Simulation summary

| compound | case | theory | remark | smallest Ti-Al spacing around the Ti solute [Å] | Q_Bader(Ti solute) [e] | Ti solute Voronoi volume [Å3] |
|---|---|---|---|---|---|---|
| Ti at the Σ11 (113)[1-10] symmetric tilt grain boundary in fcc Al | most stable site, one solute atom per 0.93 nm² | DFT (r2SCAN) | may depend on the cell's size | 2.77 | 0.91 | 15.6 |